Computed values

Task: estimate the a learned potential, Reuss's bound at 300 K, on a structure that the potential relaxed and DFT didn't result for sodium lithium chromium fluoride (Na3Li3Cr2F12) (Ia-3d).
Answer: Reuss-averaged bulk modulus B_R at 300 K (ML potential) 42.4 GPa

Q: What does PET-OMAD, Reuss's bound at 300 K (on a structure that the potential relaxed and DFT didn't) give for half-Heusler ZrCoBi?
A: The Reuss-averaged bulk modulus B_R at 300 K (ML potential) is 124 GPa.